{"compound": "amorphous In-Ga-Zn oxide (In:Ga:Zn = 2:1:2)", "system": "O atom (bonded to 1 In, 1 Ga and 1 Zn; 3.66 Å from the defect) at interstitial H (charge +1; as a hydroxyl; nearest metals Zn at 2.4 Å, Zn at 2.4 Å, In at 2.5 Å, In at 2.6 Å and Ga at 2.7 Å)", "method": "r2SCAN", "remark": "not checked against measurements; a learned potential made the glass; without the cell's charged background, about 0.2 eV higher per unit of positive charge; with the core hole its sign may differ", "ΔE_B(O 1s, initial state) with respect to the pristine-film O average [eV]": 0.01, "initial-state oxygen 1s core-electron binding energy minus that of the same atom without the defect [eV]": 0.11}
{"compound": "amorphous GaZnO_x (Ga/Zn = 2/1)", "system": "O atom (bonded to 2 Ga and 1 Zn; 3.00 Å from the defect) at an O vacancy holding one H (charge +1; as H on metal; the missing O was bonded to 2 Ga and 2 Zn; nearest metals Ga at 1.7 Å, Ga at 2.2 Å, Zn at 2.5 Å, Zn at 2.5 Å and Zn at 2.9 Å)", "method": "r2SCAN", "remark": "not checked against measurements; a learned potential made the glass; without the cell's charged background, about 0.2 eV higher per unit of positive charge; with the core hole its sign may differ", "ΔE_B(O 1s, initial state) with respect to the pristine-film O average [eV]": 0.25, "initial-state oxygen 1s core-electron binding energy minus that of the same atom without the defect [eV]": 0.05}
{"compound": "amorphous In-Ga-Zn oxide (In:Ga:Zn = 1:4:1)", "system": "O atom (bonded to 1 In, 1 Ga and 1 Zn; to 1 In, 2 Ga and 1 Zn without the defect; 3.73 Å from the defect) at an O vacancy holding two H (charge 0; as two H on metals; the missing O was bonded to 2 Ga and 1 Zn; nearest metals Ga at 1.8 Å, Ga at 2.4 Å, Zn at 2.6 Å, Ga at 3.0 Å and Ga at 3.6 Å)", "method": "r2SCAN", "remark": "not checked against measurements; a learned potential made the glass; includes a lasting rearrangement of the glass; with the core hole its sign may differ", "ΔE_B(O 1s, initial state) with respect to the pristine-film O average [eV]": 0.15, "initial-state oxygen 1s core-electron binding energy minus that of the same atom without the defect [eV]": 0.23}
{"compound": "amorphous In-Ga-Zn oxide (In:Ga:Zn = 1:2:1)", "system": "O atom (neighbours Ga at 1.81 Å (which has 4 O), Ga at 1.85 Å (4 O), In at 2.31 Å (3 O); 3.57 Å from the defect) at an O vacancy holding one H (charge -1; as H on metal; the missing O was bonded to 1 In, 1 Ga and 1 Zn; nearest metals In at 1.6 Å, Zn at 1.9 Å, Ga at 2.1 Å, Ga at 3.1 Å and Ga at 3.3 Å)", "method": "r2SCAN", "remark": "not checked against measurements; a learned potential made the glass; it may ionize in a larger cell; metals trap two of the electrons, and in HSE06 such forms are almost never as stable as charge +1; includes a lasting rearrangement of the glass; without the cell's charged background, about 0.2 eV higher per unit of positive charge; with the core hole its sign may differ", "ΔE_B(O 1s, initial state) with respect to the pristine-film O average [eV]": -0.20, "initial-state oxygen 1s core-electron binding energy minus that of the same atom without the defect [eV]": -0.80}
{"compound": "amorphous Ga-Zn oxide (Ga:Zn = 5:1)", "system": "O atom (bonded to 2 Ga and 1 Zn; 2.84 Å from the defect) at an O vacancy (charge 0; the missing O was bonded to 3 Ga; nearest metals Ga at 1.5 Å, Ga at 1.6 Å, Ga at 2.3 Å, Ga at 3.4 Å and Ga at 3.4 Å)", "method": "r2SCAN", "remark": "not checked against measurements; a learned potential made the glass; with the core hole its sign may differ", "ΔE_B(O 1s, initial state) with respect to the pristine-film O average [eV]": -0.11, "initial-state oxygen 1s core-electron binding energy minus that of the same atom without the defect [eV]": -0.28}
{"compound": "amorphous In-Ga-Zn oxide (In:Ga:Zn = 1:1:2)", "system": "O atom (bonded to 2 In and 2 Zn; 3.11 Å from the defect) at interstitial H (charge -1; as a hydroxyl; nearest metals Zn at 2.4 Å, Zn at 2.4 Å, Zn at 2.5 Å, Zn at 2.8 Å and In at 2.9 Å)", "method": "r2SCAN", "remark": "not checked against measurements; a learned potential made the glass; it may ionize in a larger cell; metals trap two of the electrons, and in HSE06 such forms are almost never as stable as charge +1; includes a lasting rearrangement of the glass; without the cell's charged background, about 0.2 eV higher per unit of positive charge; with the core hole its sign may differ", "ΔE_B(O 1s, initial state) with respect to the pristine-film O average [eV]": 0.05, "initial-state oxygen 1s core-electron binding energy minus that of the same atom without the defect [eV]": -0.03}
{"compound": "amorphous In-Ga-Zn oxide (In:Ga:Zn = 2:1:3)", "system": "O atom (bonded to 1 In, 1 Ga and 1 Zn; 3.00 Å from the defect) at an O vacancy holding one H (charge -1; as H on metal; the missing O was bonded to 2 In and 2 Zn; nearest metals In at 1.4 Å, In at 2.3 Å, Zn at 2.4 Å, Zn at 3.1 Å and Zn at 3.1 Å)", "method": "r2SCAN", "remark": "not checked against measurements; a learned potential made the glass; it may ionize in a larger cell; metals trap two of the electrons, and in HSE06 such forms are almost never as stable as charge +1; without the cell's charged background, about 0.2 eV higher per unit of positive charge; with the core hole its sign may differ", "ΔE_B(O 1s, initial state) with respect to the pristine-film O average [eV]": -0.36, "initial-state oxygen 1s core-electron binding energy minus that of the same atom without the defect [eV]": -0.03}
{"compound": "amorphous Ga-Zn oxide (Ga:Zn = 1:1)", "system": "O atom (bonded to 2 Ga and 1 Zn; 3.41 Å from the defect) at an O vacancy (charge 0; the missing O was bonded to 2 Ga and 1 Zn; nearest metals Ga at 1.6 Å, Zn at 1.7 Å, Ga at 2.8 Å, Zn at 3.0 Å and Ga at 3.2 Å)", "method": "r2SCAN", "remark": "not checked against measurements; a learned potential made the glass; with the core hole its sign may differ", "ΔE_B(O 1s, initial state) with respect to the pristine-film O average [eV]": 0.19, "initial-state oxygen 1s core-electron binding energy minus that of the same atom without the defect [eV]": -0.02}
{"compound": "amorphous InGaO_x (In/Ga = 1/5)", "system": "O atom (bonded to 1 In and 2 Ga; 2.60 Å from the defect) at interstitial H (charge +1; as a hydroxyl; nearest metals Ga at 2.4 Å, Ga at 2.6 Å, Ga at 2.9 Å, Ga at 2.9 Å and In at 3.1 Å)", "method": "r2SCAN", "remark": "not checked against measurements; a learned potential made the glass; includes a lasting rearrangement of the glass; without the cell's charged background, about 0.2 eV higher per unit of positive charge; with the core hole its sign may differ", "ΔE_B(O 1s, initial state) with respect to the pristine-film O average [eV]": -0.48, "initial-state oxygen 1s core-electron binding energy minus that of the same atom without the defect [eV]": 0.02}
{"compound": "amorphous InGaO_x (In/Ga = 2/1)", "system": "O atom (of a hydroxyl; neighbours Ga at 2.18 Å (which has 6 O), In at 2.22 Å (5 O), In at 2.45 Å (6 O); H at 0.967 Å; 0.97 Å from the defect) at an O vacancy holding two H (charge +2; as one H on metal and a hydroxyl; the missing O was bonded to 2 In and 1 Ga; nearest metals Ga at 1.9 Å, In at 2.2 Å, In at 2.2 Å, In at 3.4 Å and In at 3.7 Å)", "method": "r2SCAN", "remark": "not checked against measurements; a learned potential made the glass; without the cell's charged background, about 0.2 eV higher per unit of positive charge; with the core hole its sign may differ", "ΔE_B(O 1s, initial state) with respect to the pristine-film O average [eV]": 1.06, "initial-state oxygen 1s core-electron binding energy minus that of the same atom without the defect [eV]": 1.51}
{"compound": "a-InGaZnO (In:Ga:Zn = 3:1:1)", "system": "O atom (bonded to 4 In; 3.58 Å from the defect) at interstitial H (charge -1; as H on metal; nearest metals In at 1.8 Å, In at 2.0 Å, Ga at 3.2 Å, Zn at 3.3 Å and Ga at 3.5 Å)", "method": "r2SCAN", "remark": "not checked against measurements; a learned potential made the glass; usually not the lowest form at this charge; without the cell's charged background, about 0.2 eV higher per unit of positive charge; with the core hole its sign may differ", "ΔE_B(O 1s, initial state) with respect to the pristine-film O average [eV]": 0.08, "initial-state oxygen 1s core-electron binding energy minus that of the same atom without the defect [eV]": -0.03}
{"compound": "amorphous In-Ga-Zn oxide (In:Ga:Zn = 3:1:2)", "system": "O atom (bonded to 2 In and 2 Zn; 2.72 Å from the defect) at an O vacancy with one H 3.6 Å away (charge -1; as H on metal; the missing O was bonded to 3 In and 1 Ga; the metals nearest to the vacant site are Zn at 1.5 Å, Ga at 1.6 Å, In at 2.5 Å, Zn at 2.8 Å and Zn at 3.5 Å)", "method": "r2SCAN", "remark": "not checked against measurements; a learned potential made the glass; it may ionize in a larger cell; metals trap two of the electrons, and in HSE06 such forms are almost never as stable as charge +1; without the cell's charged background, about 0.2 eV higher per unit of positive charge; with the core hole its sign may differ", "ΔE_B(O 1s, initial state) with respect to the pristine-film O average [eV]": -0.54, "initial-state oxygen 1s core-electron binding energy minus that of the same atom without the defect [eV]": -0.07}
{"compound": "amorphous InZnO_x (In/Zn = 5/1)", "system": "O atom (bonded to 3 In; 3.10 Å from the defect) at interstitial H (charge -1; as a hydroxyl; nearest metals In at 2.6 Å, In at 2.7 Å, In at 2.7 Å, In at 3.0 Å and In at 3.1 Å)", "method": "r2SCAN", "remark": "not checked against measurements; a learned potential made the glass; it may ionize in a larger cell; metals trap two of the electrons, and in HSE06 such forms are almost never as stable as charge +1; includes a lasting rearrangement of the glass; without the cell's charged background, about 0.2 eV higher per unit of positive charge; with the core hole its sign may differ", "ΔE_B(O 1s, initial state) with respect to the pristine-film O average [eV]": -0.12, "initial-state oxygen 1s core-electron binding energy minus that of the same atom without the defect [eV]": 0.41}
{"compound": "amorphous InZnO_x (In/Zn = 1/5)", "system": "O atom (bonded to 1 In and 2 Zn; to 4 Zn without the defect; 1.76 Å from the defect) at an O vacancy (charge +2; the missing O was bonded to 2 In and 2 Zn; nearest metals In at 2.2 Å, Zn at 2.2 Å, In at 2.4 Å, Zn at 2.5 Å and Zn at 3.2 Å)", "method": "r2SCAN", "remark": "not checked against measurements; a learned potential made the glass; the structure isn't a minimum in HSE06; without the cell's charged background, about 0.2 eV higher per unit of positive charge; with the core hole its sign may differ", "ΔE_B(O 1s, initial state) with respect to the pristine-film O average [eV]": -0.25, "initial-state oxygen 1s core-electron binding energy minus that of the same atom without the defect [eV]": 0.34}
{"compound": "amorphous InZnO_x (In/Zn = 2/1)", "system": "O atom (bonded to 2 In and 1 Zn; 3.34 Å from the defect) at an O vacancy holding one H (charge -1; as H on metal; the missing O was bonded to 4 In; nearest metals In at 1.7 Å, In at 2.4 Å, In at 2.5 Å, In at 2.5 Å and Zn at 2.8 Å)", "method": "r2SCAN", "remark": "not checked against measurements; a learned potential made the glass; it may ionize in a larger cell; metals trap two of the electrons, and in HSE06 such forms are almost never as stable as charge +1; includes a lasting rearrangement of the glass; without the cell's charged background, about 0.2 eV higher per unit of positive charge; with the core hole its sign may differ", "ΔE_B(O 1s, initial state) with respect to the pristine-film O average [eV]": -0.52, "initial-state oxygen 1s core-electron binding energy minus that of the same atom without the defect [eV]": -0.34}
{"compound": "amorphous InZnO_x (In/Zn = 1/2)", "system": "O atom (bonded to 2 In and 2 Zn; 3.16 Å from the defect) at interstitial H (charge -1; as a hydroxyl; nearest metals Zn at 2.5 Å, Zn at 2.6 Å, Zn at 2.7 Å, Zn at 2.8 Å and Zn at 2.9 Å)", "method": "r2SCAN", "remark": "not checked against measurements; a learned potential made the glass; it may ionize in a larger cell; metals trap two of the electrons, and in HSE06 such forms are almost never as stable as charge +1; includes a lasting rearrangement of the glass; without the cell's charged background, about 0.2 eV higher per unit of positive charge; with the core hole its sign may differ", "ΔE_B(O 1s, initial state) with respect to the pristine-film O average [eV]": -0.41, "initial-state oxygen 1s core-electron binding energy minus that of the same atom without the defect [eV]": 0.06}
{"compound": "amorphous In-Zn oxide (In:Zn = 1:3)", "system": "O atom (bonded to 1 In and 3 Zn; 2.52 Å from the defect) at an O vacancy holding one H (charge -1; as H on metal; the missing O was bonded to 2 In and 2 Zn; nearest metals Zn at 2.1 Å, In at 2.2 Å, In at 2.3 Å, Zn at 2.8 Å and Zn at 3.0 Å)", "method": "r2SCAN", "remark": "not checked against measurements; a learned potential made the glass; it may ionize in a larger cell; metals trap two of the electrons, and in HSE06 such forms are almost never as stable as charge +1; without the cell's charged background, about 0.2 eV higher per unit of positive charge; with the core hole its sign may differ", "ΔE_B(O 1s, initial state) with respect to the pristine-film O average [eV]": 0.51, "initial-state oxygen 1s core-electron binding energy minus that of the same atom without the defect [eV]": 0.32}
{"compound": "a-InGaZnO (In:Ga:Zn = 3:2:1)", "system": "O atom (bonded to 1 In, 1 Ga and 1 Zn; to 2 In, 1 Ga and 1 Zn without the defect; 3.78 Å from the defect) at an O vacancy (charge 0; the missing O was bonded to 3 In and 1 Zn; nearest metals In at 1.9 Å, Zn at 1.9 Å, In at 2.1 Å, In at 3.2 Å and Zn at 3.5 Å)", "method": "r2SCAN", "remark": "not checked against measurements; a learned potential made the glass; it may ionize in a larger cell; with the core hole its sign may differ", "ΔE_B(O 1s, initial state) with respect to the pristine-film O average [eV]": -0.42, "initial-state oxygen 1s core-electron binding energy minus that of the same atom without the defect [eV]": -0.24}
{"compound": "glassy Ga₂O₃", "system": "O atom (bonded to 3 Ga; 2.45 Å from the defect) at an O vacancy holding one H (charge +1; as H on metal; the missing O was bonded to 3 Ga; nearest metals Ga at 2.0 Å, Ga at 2.0 Å, Ga at 2.2 Å, Ga at 3.1 Å and Ga at 3.3 Å)", "method": "r2SCAN", "remark": "not checked against measurements; a learned potential made the glass; without the cell's charged background, about 0.2 eV higher per unit of positive charge; with the core hole its sign may differ", "ΔE_B(O 1s, initial state) with respect to the pristine-film O average [eV]": 0.90, "initial-state oxygen 1s core-electron binding energy minus that of the same atom without the defect [eV]": 0.76}
{"compound": "a-InGaZnO (In:Ga:Zn = 1:3:2)", "system": "O atom (bonded to 3 Ga; 3.02 Å from the defect) at an O vacancy (charge +2; the missing O was bonded to 1 In, 1 Ga and 2 Zn; nearest metals Ga at 1.9 Å, Zn at 2.3 Å, Zn at 2.3 Å, In at 2.8 Å and Zn at 3.4 Å)", "method": "r2SCAN", "remark": "not checked against measurements; a learned potential made the glass; without the cell's charged background, about 0.2 eV higher per unit of positive charge; with the core hole its sign may differ", "ΔE_B(O 1s, initial state) with respect to the pristine-film O average [eV]": 0.76, "initial-state oxygen 1s core-electron binding energy minus that of the same atom without the defect [eV]": -0.27}
{"compound": "amorphous InGaZnO4", "system": "O atom (bonded to 3 In and 1 Ga; 3.38 Å from the defect) at an O vacancy holding one H (charge -1; as H on metal; the missing O was bonded to 1 In, 2 Ga and 1 Zn; nearest metals Ga at 1.5 Å, Zn at 1.7 Å, In at 2.4 Å, Ga at 2.5 Å and Ga at 2.9 Å)", "method": "r2SCAN", "remark": "not checked against measurements; a learned potential made the glass; it may ionize in a larger cell; metals trap two of the electrons, and in HSE06 such forms are almost never as stable as charge +1; without the cell's charged background, about 0.2 eV higher per unit of positive charge; with the core hole its sign may differ", "ΔE_B(O 1s, initial state) with respect to the pristine-film O average [eV]": -0.11, "initial-state oxygen 1s core-electron binding energy minus that of the same atom without the defect [eV]": 0.06}
{"compound": "amorphous GaZnO_x (Ga/Zn = 1/5)", "system": "O atom (bonded to 4 Zn; 3.51 Å from the defect) at interstitial H (charge -1; as a hydroxyl; nearest metals Zn at 2.5 Å, Zn at 2.5 Å, Zn at 3.3 Å, Zn at 3.4 Å and Zn at 3.6 Å)", "method": "r2SCAN", "remark": "not checked against measurements; a learned potential made the glass; it may ionize in a larger cell; metals trap two of the electrons, and in HSE06 such forms are almost never as stable as charge +1; without the cell's charged background, about 0.2 eV higher per unit of positive charge; with the core hole its sign may differ", "ΔE_B(O 1s, initial state) with respect to the pristine-film O average [eV]": 0.20, "initial-state oxygen 1s core-electron binding energy minus that of the same atom without the defect [eV]": -0.10}
{"compound": "a-InGaZnO (In:Ga:Zn = 2:3:1)", "system": "O atom (neighbours Ga at 1.94 Å (which has 3 O), Zn at 1.99 Å (4 O), In at 2.12 Å (5 O), In at 2.38 Å (4 O); 2.15 Å from the defect) at an O vacancy holding one H (charge -1; as H on metal; the missing O was bonded to 2 In and 1 Ga; nearest metals In at 1.6 Å, Ga at 2.4 Å, In at 2.4 Å, Ga at 2.8 Å and Zn at 3.1 Å)", "method": "r2SCAN", "remark": "not checked against measurements; a learned potential made the glass; metals trap two of the electrons, and in HSE06 such forms are almost never as stable as charge +1; without the cell's charged background, about 0.2 eV higher per unit of positive charge; with the core hole its sign may differ", "ΔE_B(O 1s, initial state) with respect to the pristine-film O average [eV]": 0.30, "initial-state oxygen 1s core-electron binding energy minus that of the same atom without the defect [eV]": -0.75}
{"compound": "amorphous In-Ga-Zn oxide (In:Ga:Zn = 5:1:6)", "system": "O atom (bonded to 2 In and 2 Zn; 3.39 Å from the defect) at interstitial H (charge -1; as a hydroxyl; nearest metals Zn at 2.4 Å, Zn at 2.4 Å, Zn at 2.4 Å, Ga at 2.6 Å and In at 2.7 Å)", "method": "r2SCAN", "remark": "not checked against measurements; a learned potential made the glass; it may ionize in a larger cell; metals trap two of the electrons, and in HSE06 such forms are almost never as stable as charge +1; includes a lasting rearrangement of the glass; without the cell's charged background, about 0.2 eV higher per unit of positive charge; with the core hole its sign may differ", "ΔE_B(O 1s, initial state) with respect to the pristine-film O average [eV]": 0.57, "initial-state oxygen 1s core-electron binding energy minus that of the same atom without the defect [eV]": 0.34}